Simulation summary

Compound & Symmetry & Functional & Result \\
\hline
Nb$_{2}$Cr$_{2}$C$_{3}$ (31$\bar{1}$) & #12 & the study of adsorption in HSE06 (starting from r2SCAN's structures) & adsorption energy of H by HSE06 -0.96 eV; adsorption energy of N by HSE06 -1.07 eV; adsorption energy of H less that of N by HSE06 0.115 eV \\
NaCl-type ScP & - & r²SCAN & resistivity at 300 K of a square wire 8 nm wide in r2SCAN 62.7 μΩ cm \\
orthorhombic LiInS$_{2}$ & - & the study of doping limits (r2SCAN+rVV10, against HSE06's band edges) & n-type doping limit below the conduction-band bottom 0.01 eV; p-type doping limit above the valence-band top 0.85 eV; higher doping limit 0.85 eV \\
CuTaO$_{3}$ & #12 & HSE06 with spin-orbit coupling where it matters, over all directions & mean electron effective mass 4.72 electron masses \\